PET-OMat-S (machine-learned potential) gives Pt2Co3Ru3Al8 (I4/mmm) a K_0 of 188 GPa.
PBEsol predicts that Ra2LaOsO6 (Fm-3m) (remark: not the ground state) has a K_0 of 137 GPa.
PBEsol predicts that tetragonal SrCaB4C4 (#97) has a K_0 of 138 GPa.
PET-OMAD-S (machine-learned potential) gives orthorhombic Ag5Au3Sn (#44) a K_0 of 118 GPa.
PET-MAD-S 1.6 (machine-learned potential) predicts that B8As3P5 (Cm) has a K_0 of 156 GPa.
MACE-MPA-0 (machine-learned potential) gives orthorhombic MgP2 (#33) a K_0 of 56 GPa.
PBEsol predicts that rhombohedral Ti3VCN3 (#160) has a K_0 of 303 GPa.
HSE06 predicts that orthorhombic Cs2PdTeSe (#26) has a K_0 of 23 GPa.
PBEsol gives orthorhombic HgZn2S2Te (#44) a K_0 of 61 GPa.
rev-vdW-DF2 predicts that monoclinic Sb2OSSe (#12) has a K_0 of 29 GPa.
PET-OMAD-S (machine-learned potential) predicts that triclinic Zr4Ru (#2) has a K_0 of 103 GPa.
PBEsol predicts that cubic Hf6InGaN (#216) has a K_0 of 140 GPa.
PBEsol gives orthorhombic Co4ZrNbGe4 (#65) a K_0 of 188 GPa.
MACE-MPA-0 (machine-learned potential) gives monoclinic Mg2Hg4S2Te3Se (#8) a K_0 of 37 GPa.
PBEsol predicts that HfZr3W4Ag4 (I4mm) has a K_0 of 170 GPa.
PET-OMat-S (machine-learned potential) gives cubic Ni6Zn2C (#225) a K_0 of 179 GPa.
PBEsol predicts that HfTa2MoC4 (I-4m2) has a K_0 of 321 GPa.
r²SCAN predicts that cubic BaIn2O4 (#227) has a K_0 of 122 GPa.
SevenNet-l3i5 (machine-learned potential) predicts that Sc2Zr2Ag (I4/mmm) has a K_0 of 64 GPa.
MACE-MPA-0 (machine-learned potential) predicts that monoclinic Mg2SnZnO4 (#6) has a K_0 of 73 GPa.
PET-MAD-S 1.6+D3(BJ) (machine-learned potential) predicts that triclinic InGaSe2Te2 (#1) has a K_0 of 31 GPa.
vdW-DF3-opt2 predicts that half-Heusler TiPtGe (#216) has a K_0 of 160 GPa.
PET-OMat-S (machine-learned potential) gives tetragonal BaMg2AuSi (#107) a K_0 of 46 GPa.
PBEsol predicts that Ir2CuZn (P4mm) has a K_0 of 220 GPa.